Computed values

According to r2SCAN molecular dynamics, a PKA on the Te sublattice of Sb2Te3 (tetradymite structure, 3-fold coordinated by Sb, 140-atom supercell at 0 K, r2SCAN+rVV10 lattice constants, recoil ~3° from [0001] and 53° from a bond direction, impact parameter 2.3 Å with the Te atom 3.8 Å ahead) has a greatest kinetic energy of any other atom (after a recoil of 6.91 eV) of 0.7 eV, a greatest kinetic energy of any other atom (after a recoil of 8.29 eV) of 0.7 eV, a greatest kinetic energy of any other atom (after a recoil of 9.95 eV) of 0.8 eV, a greatest kinetic energy of any other atom (after a recoil of 10.9 eV) of 0.8 eV and a greatest kinetic energy of any other atom (after a recoil of 11.9 eV) of 1.0 eV.
At the r2SCAN molecular dynamics level, a PKA on the P sublattice of InP (space group F-43m) (PKA bonded to 4 In, 144-atom supercell, T = 0 K, recoil about 3° off [110] and 33° from the direction to a bonded neighbor, impact parameter 0.2 Å with the P atom 4.2 Å ahead) (remark: may be off, as a trajectory didn't conserve energy well) shows a greatest kinetic energy of any other atom (after a recoil of 15.7 eV) of 2.4 eV.
According to r2SCAN molecular dynamics, a PKA on the Si sublattice of Si2N2O (in sinoite (c < b < a), an atom bonded to 3 N and 1 O in a 200-atom cell at 0 K, recoiling along [-1 -0.34 0.94], 36° off-bond, 0.9 Å from the N atom 3.8 Å ahead) has a greatest kinetic energy of any other atom (after a recoil of 11.9 eV) of 2.7 eV, a greatest kinetic energy of any other atom (after a recoil of 17.2 eV) of 3.8 eV, a greatest kinetic energy of any other atom (after a recoil of 20.6 eV) of 4.6 eV, a greatest kinetic energy of any other atom (after a recoil of 24.8 eV) of 5.3 eV, a greatest kinetic energy of any other atom (after a recoil of 29.7 eV) of 6.2 eV and a greatest kinetic energy of any other atom (after a recoil of 32.6 eV) of 6.6 eV.
At the r2SCAN molecular dynamics level, a PKA on the Se sublattice of WSe2 (2H, PKA with 3 W neighbours, 150 atoms, T = 0 K, r2SCAN+rVV10 lattice, direction [-1 0.04 0.96 0.42], 4° from the closest bond vector, passing 0.2 Å from the W atom 2.5 Å ahead) shows a greatest kinetic energy of any other atom (after a recoil of 6.91 eV) of 3.5 eV, a greatest kinetic energy of any other atom (after a recoil of 11.9 eV) of 6.6 eV, a greatest kinetic energy of any other atom (after a recoil of 17.2 eV) of 10.1 eV, a greatest kinetic energy of any other atom (after a recoil of 20.6 eV) of 12.5 eV, a greatest kinetic energy of any other atom (after a recoil of 24.8 eV) of 15.5 eV and a greatest kinetic energy of any other atom (after a recoil of 29.7 eV) of 19.0 eV.
According to r2SCAN molecular dynamics, a recoiling In atom in InGaAs2 (CuAu-ordered zinc blende structure, bonded to 4 As, 144-atom cell at 0 K, kicked about 3° off [111], 2° from pointing at a bonded neighbour, on a line that passes 0.1 Å from the As atom 2.6 Å ahead) has a greatest kinetic energy of any other atom (after a recoil of 6.91 eV) of 4.6 eV, a greatest kinetic energy of any other atom (after a recoil of 8.29 eV) of 5.7 eV, a greatest kinetic energy of any other atom (after a recoil of 9.95 eV) of 7.1 eV, a greatest kinetic energy of any other atom (after a recoil of 10.9 eV) of 7.8 eV and a greatest kinetic energy of any other atom (after a recoil of 11.9 eV) of 8.7 eV.
At the r2SCAN molecular dynamics level, a PKA on the N sublattice of BN (space group F-43m) (PKA bonded to 4 B, 184-atom supercell, 0 K, recoil along [0.75 0.4 1], 54° from the direction to a bonded neighbor, impact parameter 0.9 Å relative to the N atom 2.4 Å ahead) shows a greatest kinetic energy of any other atom (after a recoil of 35.7 eV) of 4.8 eV.